DFT results

## interstitial F at the coincidence interface of Al-terminated θ-CuAl2(001) with two sheets of graphene, one solute atom per 1.08 nm², matched at 3:20 surface cells, rotated by 15°, graphene strained by 3.5% and -0.4%
rev-vdW-DF2 results
remark: not checked against measurements; an idealized interface, with no sites tried inside the graphene
segregation energy from an interstitial site in bulk CuAl2 (negative if bound) (most stable site): -1.07 eV

## hydroxylated monoclinic HfO2(-111), with 2.3 terminal OH and 2.3 bridging OH per nm², surface Hf atom (bonded to 6 O, and to O of the adsorbate; 1.8 Å below the adsorbate-free surface's top heavy atom; one of 2 alike) beside reacted HCOOH (split into CHO2 (on Hf) and H (on O)), coverage 0.76 per nm²
PBEsol ΔSCF on r2SCAN+rVV10 geometries results
remark: its lab check passed, but had no case like this; its calibration, in a metal, may not carry over; other products may be lower; less sure for a transition metal in a compound
core-level Hf 4f7/2 binding energy (from the vacuum level of the adsorbate-free surface, calibrated to one measured line): 21.12 eV